Simulation summary

With r2SCAN, we obtain for Zn migration by the interstitial mechanism in NbB2 (P6/mmm) a magnetic moment of Zn (in the lowest state) of 0 μB, a relaxation volume (in the lowest state) of 19.6 Å³ and a shortest Zn-B distance (in the lowest state) of 1.98 Å.